DFT results

six-coordinated surface site of GaF₃(011̄2), reaction Ga* + F* + Hhfac(g) → Ga(hfac)* + HF(g) at a top Ga atom (originally bonded to 6 F), simulation cell with a 2.01 nm² cross-section parallel to the surface / RPBE//r2SCAN+rVV10 (remark: not checked against measurements) / ΔE_uptake of the ligand: 0.71 eV
ZnF2(110), reaction Zn* + F* + Hacac(g) → Zn(acac)* + HF(g) at a top Zn atom (originally bonded to 5 F), 1.65 nm² cell / rev-vdW-DF2//r2SCAN+rVV10 (remark: not checked against measurements) / ΔE_uptake of the ligand: -0.25 eV
pristine monoclinic HfO₂(1̄11), reaction Hf* + CH3SH(g) → Hf(SCH3)* + H* (on O) at a top Hf atom (originally bonded to 6 O), simulation cell with a 1.31 nm² cross-section parallel to the surface / RPBE//r2SCAN+rVV10 (remark: not checked against measurements) / ΔE_uptake of the ligand: -0.73 eV
bare MgO(100), reaction Mg(OCH3)* + CH3OH(g) → Mg(OCH3)2* + H* (on O) at a top Mg atom (originally bonded to 5 O), 1.41 nm² cell / RPBE//r2SCAN+rVV10 (remark: not checked against measurements; a state may be metastable) / ΔE_uptake of the ligand: -0.74 eV
clean α-Al₂O₃(0001) surface, reaction AlCl3(CO)* + CO(g) → AlCl3(CO)2* at a top Al atom (originally bonded to 3 O), simulation cell with a 1.37 nm² cross-section parallel to the surface / r2SCAN+rVV10 (remark: not checked against measurements; a state may be metastable; the last uptake includes an O atom's return to its site) / ΔE_uptake of the ligand: -0.03 eV
(111)-oriented bixbyite In₂O₃ with a clean surface, reaction In* + HCOOH(g) → In(HCOO)* + H* (on O) at a top In atom (originally bonded to 5 O), simulation cell with a 1.78 nm² cross-section parallel to the surface / rev-vdW-DF2//r2SCAN+rVV10 (remark: not checked against measurements; a state may be metastable) / ΔE_uptake of the ligand: -1.83 eV
bare rutile SnO2(110), reaction Sn(acac)2* + Hacac(g) → Sn(acac)3* + H* (on O) at a top Sn atom (originally bonded to 5 O), 1.29 nm² cell / RPBE//r2SCAN+rVV10 (remark: not checked against measurements; a state may be metastable; crowded by its periodic images; sensitive to the slab's thickness) / ΔE_uptake of the ligand: 1.24 eV
α-AlF₃(011̄2) carrying one AlF₃ adspecies, reaction Al(CH3)* + F* + CH4(g) → Al(CH3)2* + HF(g) at the added Al atom (originally bonded to 5 F), simulation cell with a 1.92 nm² cross-section parallel to the surface / rev-vdW-DF2//r2SCAN+rVV10 (remark: not checked against measurements) / ΔE_uptake of the ligand: 2.21 eV
fluorinated β-Ga₂O₃ (010) surface with an F coverage of 11.6 nm⁻², reaction Ga* + THF(g) → Ga(THF)* at a top Ga atom (originally bonded to 3 F and 2 O), simulation cell with a 1.37 nm² cross-section parallel to the surface / RPBE//r2SCAN+rVV10 (remark: not checked against measurements; the surface is metastable, as it has a lower form) / ΔE_uptake of the ligand: -0.65 eV
bare monoclinic ZrO2(-111), reaction Zr(HCOO)3* + HCOOH(g) → Zr(HCOO)4* + H* (on O) at a top Zr atom (originally bonded to 6 O), 1.33 nm² cell / rev-vdW-DF2//r2SCAN+rVV10 (remark: not checked against measurements; a state may be metastable) / ΔE_uptake of the ligand: -0.94 eV
(100) HfF₄ with one additional HfF₄ unit, reaction Hf* + F* + Sn(acac)2(g) → Hf(acac)* + SnF(acac)(g) at the added Hf atom (originally bonded to 6 F), simulation cell with a 1.52 nm² cross-section parallel to the surface / HSE06-D3(BJ)//r2SCAN+rVV10 (remark: not checked against measurements) / ΔE_uptake of the ligand: -1.35 eV
SnF₄(001) slab, reaction Sn* + F* + SiCl4(g) → SnCl* + SiFCl3(g) at a top Sn atom (originally bonded to 6 F), simulation cell with a 1.65 nm² cross-section parallel to the surface / HSE06-D3(BJ)//r2SCAN+rVV10 (remark: not checked against measurements) / ΔE_uptake of the ligand: -0.86 eV